First-principles data

Q: What does r2SCAN+U give for Y2VO5 (P212121)?
A: The density is 5.03 g/cm³ and the energy above competing phases is 52 meV/atom.

Task: estimate the r2SCAN result for monoclinic W$_4$MnSi$_2$ (C2/c).
Answer: energy of formation -0.1 eV per atom

Q: What does r2SCAN+rVV10 give for monoclinic Mo$_3$CoP$_4$ (Pm)?
A: The largest atomic moment is 1.18 μB, the magnetisation is 0.00 T, the size of the spin polarisation at Fermi level is 0.00 % and the lead of parallel spins over the best other order is -37 meV per magnetic atom.

Task: estimate the r2SCAN+D4 result for CsV3Se3 (P21/m).
Answer: energy of formation -1.0 eV per atom

Task: estimate the r2SCAN result for rhombohedral Cr$_7$Ge (R$\bar{3}$m).
Answer: net moment 0.3 μB per atom

Task: estimate the r2SCAN result for Ba2V4As3Te (P4/mmm).
Answer: energy of formation -0.8 eV per atom

Task: estimate the r2SCAN+rVV10 result for V3NiSb5 (P-3m1) (remark: the magnetic order is undecided).
Answer: largest atomic moment 2.16 μB, magnetisation 0.11 T and size of the spin polarisation at Fermi level 31 %

Task: estimate the r2SCAN result for tetragonal IrZnGa$_2$ (P4$_2$/mnm).
Answer: density 9.39 g/cm³, energy above competing phases -40 meV/atom, cohesive energy 3.99 eV/atom and states at Fermi level 0.06 per eV per atom